Rh12Pt2As7 in R-3; DFT-r2SCAN; bulk modulus K: 209 GPa
Ba3Ir7O18 in R-3m, No. 166; DFT-r2SCAN; computed bandgap: 0.00 eV
Hf3Ni4Sb4 in I-42m, No. 121; DFT-r2SCAN; theoretical density: 9.59 g/cm^3; formation energy ΔEcp relative to the most competing phases: -99 meV per atom; cohesive energy per atom: 5.02 eV atom⁻¹
Mn4FeCo3 in Immm, No. 71, (017) facet; DFT-r2SCAN; γ_surf: 2.40 J/m2
FePd6 in C2/m, No. 12; DFT-r2SCAN; bulk modulus K: 185 GPa
NbCu2Au15In2 in Pm, No. 6, (30-1) facet; DFT-r2SCAN; γ_surf: 0.94 J/m2
PbAl4O8 in C2/m, No. 12; DFT-r2SCAN; atomic volume: 10.9 A^3/atom
BaSr2Be2O3TeSe in R3; DFT-HSE06; atomic volume: 22.5 A^3/atom
LaBiO4 in P2/c, No. 13; DFT-r2SCAN; theoretical density: 7.63 g/cm^3; formation energy ΔEcp relative to the most competing phases: 17 meV per atom; cohesive energy per atom: 5.09 eV atom⁻¹
CaC2 in I4/mmm, No. 139; DFT-r2SCAN; computed bandgap: 1.66 eV
TaPd24Cu2Zn10Al11 in P-3m1, No. 164, (11-20) facet; PET-MAD; machine learning force field (MLFF) energy of nondissociative N2 adsorption at MLFF-relaxed geometries: -0.72 eV
Zr24OsW7N48 in Cm, No. 8; DFT-r2SCAN; computed bandgap: 0.67 eV
chalcopyrite AgGaSe2, (102) facet; r2SCAN+rVV10; γ_surf: 0.51 J/m2
NiPd3AlSi3 in R3, (11-23) surface, no spin; DFT-r2SCAN; γ_surf: 0.88 J/m2
ScHfVMo3C6 in P-6c2, No. 188, (11-20) facet; DFT-r2SCAN; γ_surf: 2.63 J/m2
Cs4NaBiNbO3 in Cmc21; r2SCAN+rVV10; formation energy: -1.52 eV atom⁻¹